Simulation summary

- IrAl (space group P4/mmm): DFT (PBEsol) (remark: doubtful: two programs disagree under PBEsol) refractive index at 193 nm 2.570, absorption index k at 193 nm 1.356
- Ca$_{2}$MgSe$_{3}$ (space group Immm): DFT (PBEsol) refractive index at 193 nm 2.163, absorption index k at 193 nm 2.272, static refractive index n(0) averaged over directions 2.480
- RbNa2CuSe2 (space group I4mm): DFT (PBEsol) refractive index at 193 nm 1.317, absorption index k at 193 nm 1.294, static refractive index n(0) averaged over directions 2.000
- CaHgF$_{4}$ (space group P4/mmm): DFT (PBEsol) refractive index at 193 nm 1.810, static refractive index n(0) averaged over directions 1.710, optical anisotropy Δn (n$_{e}$ − n$_{o}$) -0.019
- CaNbO$_{3}$ (space group R-3c): DFT (r2SCAN) refractive index at 193 nm 1.967, absorption index k at 193 nm 1.390
- SrNbO$_{3}$ (space group R-3c): DFT (r2SCAN) refractive index at 193 nm 1.908, absorption index k at 193 nm 1.526
- Ba$_{2}$MgSe$_{3}$ (space group Immm): DFT (PBEsol) refractive index at 193 nm 1.876, absorption index k at 193 nm 2.001, static refractive index n(0) averaged over directions 2.488
- Li$_{2}$TiF$_{6}$ (space group Fm-3m): DFT (PBEsol) refractive index at 193 nm 1.309, absorption index k at 193 nm 0.465, static refractive index n(0) averaged over directions 1.532, optical anisotropy Δn (n$_{e}$ − n$_{o}$) 0.000
- KAsS2 (space group P-3m1): DFT (PBEsol) refractive index at 193 nm 0.703, absorption index k at 193 nm 1.452, static refractive index n(0) averaged over directions 3.186
- RbNaO (space group F-43m): DFT (PBEsol) refractive index at 193 nm 1.086, absorption index k at 193 nm 0.380, static refractive index n(0) averaged over directions 1.878, optical anisotropy Δn (n$_{e}$ − n$_{o}$) 0.000
- AlSb2O4Br (space group P4/mmm): DFT (PBEsol) refractive index at 193 nm 1.447, absorption index k at 193 nm 1.927, static refractive index n(0) averaged over directions 2.552